Hf5Fe2Au in I4/mcm by LAK => electronic DOS in a window of about ±0.4 eV centered on the Fermi energy 0.762 states/eV per atom
SnCuZr(010) surface in Pnma, 6.5 Å film by PBEsol => electronic DOS in a window of about ±0.2 eV centered on the Fermi energy 0.783 states/eV per atom
SnSe, Ag substituting for Sn in a sheet, 1 in 18 by PBEsol => unit-cell parameter a 4.190 Å, separation of the outermost nuclei along the surface normal 3.400 Å, mean dopant–neighbour distance over the 5 closest atoms 2.824 Å, relative variation of the area per atom -1.992 %
CrTa2B2 in P4/mbm, substitutional Mn on the Cr site, 1 in 6 by SevenNet-l3i5 (machine-learned potential) => energy of substitution 0.14 eV
Ir4BaGe6 in I-42m by PBEsol => electronic DOS in a window of about ±0.4 eV centered on the Fermi energy 0.250 states/eV per atom
CrTi2(101) surface in I4/mmm, 8.7 Å film by LDA => calculated bandgap energy 0.00 eV
samarium oxysulfide in P-3m1 by PBEsol => magnetization M 2.00 μ_B/atom
In3AuYb3Ge2(10-10) surface in P-62m, 6.3 Å film by GAM => work function φ 3.51 eV
Sn4Cu(101) surface in P4/nbm, 4.3 Å film by HSE06 => work function φ 4.41 eV
Pb2AlZr5(101) surface in I4/mcm, 7.4 Å film by r2SCAN+rVV10 => electronic DOS in a window of about ±0.2 eV centered on the Fermi energy 0.963 states/eV per atom
Sr2Ti2Bi2OF2 in I4/mmm, (100) surface, 4.1 Å film by HSE06 => calculated bandgap energy 0.44 eV
Ni2TiSi6(10-10) surface in P-3m1, 6.4 Å film by r²SCAN => electronic DOS in a window of about ±0.2 eV centered on the Fermi energy 0.514 states/eV per atom